Calculated properties

PBEsol ΔSCF on r2SCAN geometries gives Au on Si's site next to Se on Si's site in diamond cubic Si (Fd-3m) (charge -1, atom: Au with 3 Si at 2.34 Å and 1 Se at 2.73 Å, part of the defect) (remark: such values missed their lab check, which had only other elements; the reference defect: the ground state's spin is unsure; one k-point can split like atoms by about 0.3 eV; the frozen core may make Au's shifts too large; less sure, as charge may have moved towards the hole) an Au 4f core-level shift with respect to Au_Si in the -1 charge state of -0.77 eV.